DFT results

* Pr2Ta3O8Se2 in Pnnm: r2SCAN shifted to the HSE06 gap (remark: 4f levels left out) calculated excess of the optical onset over the energy gap 0.36 eV, direct absorption edge (α = 10 μm⁻¹) 3.16 eV, α at 589 nm (direct transitions only) 0.43 per μm, limiting efficiency of a 0.5-micrometre-thick solar cell based on the direct absorption spectrum 13.2 %